DFT results

Q: What does DFT (r2SCAN) give for an O atom (bonded to 2 Ga and 1 Zn; 3.37 Å from the defect) at interstitial H (charge -1; as a hydroxyl; nearest metals Ga at 2.5 Å, Zn at 2.6 Å, Ga at 2.7 Å, Zn at 2.7 Å and Zn at 2.9 Å) in amorphous gallium zinc oxide with an atomic Ga:Zn ratio of 2:1 (remark: such values missed their lab check; a learned potential made the glass; metals trap two of the electrons; includes a lasting rearrangement of the glass)?
A: The ¹⁷O quadrupolar coupling constant C_Q is 4.39 MHz and the EFG asymmetry parameter η is 0.53.

Task: estimate the LAK on r²SCAN geometries result for an O atom (bonded to 2 In and 1 Ga at 1.87 to 2.16 Å) in amorphous 1:1:2 indium-gallium-zinc oxide (defect-free, quenched sample 8) (remark: such values missed their lab check; a learned potential made the glass).
Answer: ¹⁷O quadrupolar coupling constant C_Q 4.77 MHz

Q: What does DFT (r2SCAN) give for an O atom (bonded to 3 In; 3.13 Å from the defect) at interstitial H (charge -1; as H on metal; nearest metals Zn at 1.7 Å, In at 1.9 Å, In at 3.1 Å, Zn at 3.2 Å and In at 3.2 Å) in amorphous 4:1:1 indium-gallium-zinc oxide (remark: such values missed their lab check; a learned potential made the glass; usually not the lowest form at this charge)?
A: The ¹⁷O quadrupolar coupling constant C_Q is 5.52 MHz and the EFG asymmetry parameter η is 0.15.

Task: estimate the DFT (r2SCAN) result for an O atom (bonded to 2 In and 1 Ga; 3.61 Å from the defect) at an O vacancy with one H 4.4 Å away (charge +1; as H on metal; the missing O was bonded to 1 In and 2 Ga; the metals nearest to the vacant site are Ga at 2.1 Å, Ga at 2.5 Å, In at 2.7 Å, In at 3.1 Å and Ga at 3.2 Å) in amorphous indium gallium oxide with an atomic In:Ga ratio of 2:1 (remark: such values missed their lab check; a learned potential made the glass).
Answer: ¹⁷O quadrupolar coupling constant C_Q 5.93 MHz and EFG asymmetry parameter η 0.19

Q: What does DFT (r2SCAN) give for an O atom (bonded to 3 In and 1 Ga; to 2 In and 1 Ga without the defect; 3.14 Å from the defect) at an O vacancy holding two H (charge 0; as two H on metals; the missing O was bonded to 2 In and 2 Ga; nearest metals Ga at 2.2 Å, Ga at 2.2 Å, In at 2.3 Å, In at 2.8 Å and In at 3.4 Å) in amorphous indium gallium oxide with an atomic In:Ga ratio of 1:1 (remark: such values missed their lab check; a learned potential made the glass; the sign means little, as η is near 1)?
A: The ¹⁷O quadrupolar coupling constant C_Q is -0.91 MHz and the EFG asymmetry parameter η is 0.95.

Task: estimate the DFT (r2SCAN) result for an O atom (bonded to 4 In; 2.54 Å from the defect) at an O vacancy (charge 0; the missing O was bonded to 2 In and 2 Ga; nearest metals Ga at 1.8 Å, In at 1.9 Å, Ga at 2.4 Å, In at 2.6 Å and Ga at 3.4 Å) in low-density amorphous structure of InGaZnO4 at 5.53 grams per cubic centimetre (remark: such values missed their lab check; a learned potential made the glass).
Answer: ¹⁷O quadrupolar coupling constant C_Q -1.77 MHz and EFG asymmetry parameter η 0.65

Task: estimate the r²SCAN with semicore states result for an O atom (bonded to 2 In and 1 Ga at 1.85 to 2.27 Å) in amorphous In-Ga oxide (In:Ga = 1:5) (defect-free, quenched sample 3) (remark: such values missed their lab check; a learned potential made the glass).
Answer: ¹⁷O quadrupolar coupling constant C_Q 4.83 MHz

Q: What does DFT (r2SCAN) give for an O atom (bonded to 3 Ga; 2.62 Å from the defect) at an O vacancy (charge +2; the missing O was bonded to 3 Ga; nearest metals Ga at 2.3 Å, Ga at 2.3 Å, Ga at 2.9 Å, Ga at 3.0 Å and Zn at 3.3 Å) in amorphous gallium zinc oxide with an atomic Ga:Zn ratio of 5:1 (remark: such values missed their lab check; a learned potential made the glass; includes a lasting rearrangement of the glass)?
A: The ¹⁷O quadrupolar coupling constant C_Q is 5.41 MHz and the EFG asymmetry parameter η is 0.36.

Task: estimate the HSE06 on r²SCAN geometries result for an O atom (bonded to 2 Ga and 1 Zn; 3.06 Å from the defect) at an O vacancy (charge +2; the missing O was bonded to 3 Ga; nearest metals Ga at 2.3 Å, Ga at 2.3 Å, Ga at 2.9 Å, Zn at 3.0 Å and Ga at 3.0 Å) in amorphous 1:4:1 indium-gallium-zinc oxide (remark: such values missed their lab check; a learned potential made the glass; includes a lasting rearrangement of the glass; the sign means little, as η is near 1).
Answer: ¹⁷O quadrupolar coupling constant C_Q -5.04 MHz

Q: What does LAK on r²SCAN geometries give for an O atom (bonded to 2 Ga and 1 Zn at 1.85 to 1.97 Å) in amorphous 1:2:1 indium-gallium-zinc oxide (defect-free, quenched sample 6) (remark: such values missed their lab check; a learned potential made the glass)?
A: The ¹⁷O quadrupolar coupling constant C_Q is 5.15 MHz.

Q: What does DFT (r2SCAN) give for an O atom (neighbours In at 2.12 Å (which has 6 O), In at 2.19 Å (5 O), In at 2.23 Å (6 O), In at 2.23 Å (5 O); 2.9 Å from the defect) at an O vacancy holding one H (charge +1; as H on metal; the missing O was bonded to 3 In; nearest metals In at 2.0 Å, In at 2.0 Å, In at 2.2 Å, Zn at 3.3 Å and In at 3.6 Å) in amorphous In-Zn oxide (In:Zn = 5:1) (remark: such values missed their lab check; a learned potential made the glass)?
A: The ¹⁷O quadrupolar coupling constant C_Q is -2.55 MHz and the EFG asymmetry parameter η is 0.49.

Q: What does LAK on r²SCAN geometries give for an O atom (bonded to 2 In, 1 Ga and 1 Zn at 1.94 to 2.21 Å) in amorphous 3:1:1 indium-gallium-zinc oxide (defect-free, quenched sample 5) (remark: such values missed their lab check; a learned potential made the glass; the sign means little, as η is near 1)?
A: The ¹⁷O quadrupolar coupling constant C_Q is 1.70 MHz.

Q: What does HSE06 on r²SCAN geometries give for an O atom (bonded to 1 Ga and 3 Zn; 3.32 Å from the defect) at interstitial H (charge -1; as a hydroxyl; nearest metals Zn at 2.3 Å, Zn at 2.4 Å, Zn at 2.6 Å, Ga at 2.6 Å and Zn at 2.6 Å) in amorphous Ga-Zn oxide (Ga:Zn = 1:5) (remark: such values missed their lab check; a learned potential made the glass; metals trap two of the electrons, and in HSE06 such forms are almost never as stable as charge +1; includes a lasting rearrangement of the glass)?
A: The ¹⁷O quadrupolar coupling constant C_Q is -1.25 MHz.

Q: What does DFT (r2SCAN) give for an O atom (bonded to 1 Ga and 3 Zn; 3.23 Å from the defect) at an O vacancy with one H 2.8 Å away (charge -1; as H on metal; the missing O was bonded to 3 Ga; the metals nearest to the vacant site are Ga at 1.5 Å, Ga at 1.6 Å, Ga at 2.5 Å, Zn at 3.3 Å and Zn at 3.7 Å) in amorphous gallium zinc oxide with an atomic Ga:Zn ratio of 1:2 (remark: such values missed their lab check; a learned potential made the glass; metals trap two of the electrons, and in HSE06 such forms are almost never as stable as charge +1)?
A: The ¹⁷O quadrupolar coupling constant C_Q is -1.98 MHz and the EFG asymmetry parameter η is 0.07.

Q: What does LAK on r²SCAN geometries give for an O atom (neighbours Zn at 1.90 Å (which has 3 O), Zn at 1.90 Å (4 O), In at 2.06 Å (6 O); 3.2 Å from the defect) at an O vacancy with one H 3.2 Å away (charge -1; as H on metal; the missing O was bonded to 1 In, 1 Ga and 1 Zn; the metals nearest to the vacant site are In at 1.7 Å, In at 2.0 Å, In at 2.3 Å, Zn at 2.3 Å and Zn at 3.7 Å) in amorphous 5:1:6 indium-gallium-zinc oxide (remark: such values missed their lab check; a learned potential made the glass; the structure isn't a minimum in HSE06; metals trap two of the electrons, and in HSE06 such forms are almost never as stable as charge +1)?
A: The ¹⁷O quadrupolar coupling constant C_Q is 4.12 MHz and the EFG asymmetry parameter η is 0.57.

Q: What does HSE06 on r²SCAN geometries give for an O atom (bonded to 3 In and 1 Zn; 2.82 Å from the defect) at an O vacancy (charge 0; the missing O was bonded to 3 In and 1 Ga; nearest metals Ga at 1.5 Å, In at 2.2 Å, In at 2.2 Å, In at 2.8 Å and In at 3.6 Å) in amorphous In-Ga-Zn oxide (In:Ga:Zn = 10:1:1) (remark: such values missed their lab check; a learned potential made the glass; the structure isn't a minimum in HSE06; includes a lasting rearrangement of the glass)?
A: The ¹⁷O quadrupolar coupling constant C_Q is -1.29 MHz.

Task: estimate the LAK on r²SCAN geometries result for an O atom (bonded to 1 In, 1 Ga and 1 Zn at 1.85 to 2.07 Å) in amorphous 5:1:3 indium-gallium-zinc oxide (defect-free, quenched sample 6) (remark: such values missed their lab check; a learned potential made the glass).
Answer: ¹⁷O quadrupolar coupling constant C_Q 3.75 MHz

Q: What does LAK on r²SCAN geometries give for an O atom (bonded to 2 Ga and 1 Zn; 2.83 Å from the defect) at an O vacancy holding one H (charge +1; as H on metal; the missing O was bonded to 2 Ga and 1 Zn; nearest metals Ga at 1.8 Å, Zn at 2.0 Å, Ga at 2.8 Å, Ga at 3.5 Å and Ga at 3.6 Å) in amorphous Ga-Zn oxide (Ga:Zn = 1:1) (remark: such values missed their lab check; a learned potential made the glass)?
A: The ¹⁷O quadrupolar coupling constant C_Q is 4.74 MHz.

Q: What does r²SCAN with semicore states give for an O atom (bonded to 3 Ga at 1.83 to 1.85 Å) in amorphous Ga2O3 (defect-free, quenched sample 8) (remark: such values missed their lab check; a learned potential made the glass)?
A: The ¹⁷O quadrupolar coupling constant C_Q is 5.16 MHz.

Q: What does DFT (r2SCAN) give for an O atom (bonded to 1 Ga and 3 Zn; 3.27 Å from the defect) at interstitial H (charge -1; as H on metal; nearest metals Zn at 1.6 Å, Ga at 2.2 Å, Ga at 2.6 Å, Ga at 3.0 Å and Zn at 3.1 Å) in amorphous In-Ga-Zn oxide (In:Ga:Zn = 1:1:4) (remark: such values missed their lab check; a learned potential made the glass; usually not the lowest form at this charge; includes a lasting rearrangement of the glass)?
A: The ¹⁷O quadrupolar coupling constant C_Q is 4.38 MHz and the EFG asymmetry parameter η is 0.31.

Q: What does DFT (r2SCAN) give for an O atom (bonded to 3 In and 1 Zn; 3.03 Å from the defect) at an O vacancy with one H 2.2 Å away (charge -1; as H on metal; the missing O was bonded to 2 In and 2 Ga; the metals nearest to the vacant site are In at 1.5 Å, Zn at 1.7 Å, In at 2.3 Å, Ga at 2.8 Å and Ga at 3.7 Å) in amorphous In-Ga-Zn oxide (In:Ga:Zn = 4:2:3) (remark: such values missed their lab check; a learned potential made the glass; metals trap two of the electrons, and in HSE06 such forms are almost never as stable as charge +1; the sign means little, as η is near 1)?
A: The ¹⁷O quadrupolar coupling constant C_Q is -1.77 MHz and the EFG asymmetry parameter η is 0.93.

Q: What does r²SCAN with semicore states give for an O atom (bonded to 1 Ga and 3 Zn at 1.87 to 2.20 Å) in amorphous 2:1:3 indium-gallium-zinc oxide (defect-free, quenched sample 4) (remark: such values missed their lab check; a learned potential made the glass)?
A: The ¹⁷O quadrupolar coupling constant C_Q is -2.60 MHz.

Q: What does LAK on r²SCAN geometries give for an O atom (bonded to 2 Ga and 1 Zn; 3.20 Å from the defect) at interstitial H (charge -1; as a hydroxyl; nearest metals Ga at 2.3 Å, Ga at 2.6 Å, Zn at 2.6 Å, Ga at 2.7 Å and In at 2.9 Å) in amorphous 3:2:1 indium-gallium-zinc oxide (remark: such values missed their lab check; a learned potential made the glass; it may ionize in a larger cell; metals trap two of the electrons, and in HSE06 such forms are almost never as stable as charge +1)?
A: The ¹⁷O quadrupolar coupling constant C_Q is 4.65 MHz.

Task: estimate the r²SCAN with semicore states result for an O atom (bonded to 5 Zn at 1.99 to 2.21 Å) in amorphous indium zinc oxide with an atomic In:Zn ratio of 1:5 (defect-free, quenched sample 4) (remark: such values missed their lab check; a learned potential made the glass).
Answer: ¹⁷O quadrupolar coupling constant C_Q 1.71 MHz